At the r²SCAN level, RuMnTlO₆ (P312) shows an EFG Vzz (Tl) of -4.39 ×10²¹ V/m², a (Vxx − Vyy)/Vzz at the Tl site of 0.36, an EFG Vzz (Mn) of 0.89 ×10²¹ V/m², a (Vxx − Vyy)/Vzz at the Mn site of 0.12, a Mn quadrupolar coupling magnitude of 7.12 MHz and a highest-frequency Mn NQR line of 2.13 MHz.
At the r2SCAN+U level, RbCr(C₂O₄)₂·2H₂O (C2/m) shows an EFG Vzz (C) of 3.45 ×10²¹ V/m² and a (Vxx − Vyy)/Vzz at the C site of 0.65.
According to r²SCAN, Ti2AgC (P63/mmc) has an EFG Vzz (Ti) of 2.34 ×10²¹ V/m², a (Vxx − Vyy)/Vzz at the Ti site of 0.00, a Ti quadrupolar coupling magnitude of 14.0 MHz, a highest-frequency Ti NQR line of 2.99 MHz, an EFG Vzz (Ag) of -6.52 ×10²¹ V/m² and a (Vxx − Vyy)/Vzz at the Ag site of 0.00.
At the r²SCAN level, AlIrRhY₂ (Imm2) shows an EFG Vzz (Y) of -5.97 ×10²¹ V/m², a (Vxx − Vyy)/Vzz at the Y site of 0.36, an EFG Vzz (Rh) of -16.8 ×10²¹ V/m², a (Vxx − Vyy)/Vzz at the Rh site of 0.62, an EFG Vzz (Al) of 4.56 ×10²¹ V/m² and a (Vxx − Vyy)/Vzz at the Al site of 0.54.
At the r²SCAN level, BiSnTi₆ (Pm3̄) shows an EFG Vzz (Ti) of 1.58 ×10²¹ V/m², a (Vxx − Vyy)/Vzz at the Ti site of 0.74, a Ti quadrupolar coupling magnitude of 9.42 MHz, a highest-frequency Ti NQR line of 1.90 MHz, an EFG Vzz (Sn) of 0.00 ×10²¹ V/m² and an EFG Vzz (Bi) of 0.00 ×10²¹ V/m².
According to r2SCAN+rVV10, InMnLaSe₃ (P2₁/m) has an EFG Vzz (La) of -5.83 ×10²¹ V/m², a (Vxx − Vyy)/Vzz at the La site of 0.30, a La quadrupolar coupling magnitude of 29.1 MHz, a highest-frequency La NQR line of 6.17 MHz, an EFG Vzz (Mn) of 2.94 ×10²¹ V/m² and a (Vxx − Vyy)/Vzz at the Mn site of 0.41.
At the r2SCAN+U level, Na2Ce(CO3)(PO4) (P21/m) shows an EFG Vzz (P) of -1.29 ×10²¹ V/m² and a (Vxx − Vyy)/Vzz at the P site of 0.91.
At the r²SCAN level, Ni₂YCaSi₄ (Amm2) shows an EFG Vzz (Ca) of 1.43 ×10²¹ V/m², a (Vxx − Vyy)/Vzz at the Ca site of 0.32, a Ca quadrupolar coupling magnitude of 1.41 MHz, a highest-frequency Ca NQR line of 0.300 MHz, an EFG Vzz (Y) of 4.33 ×10²¹ V/m² and a (Vxx − Vyy)/Vzz at the Y site of 0.45.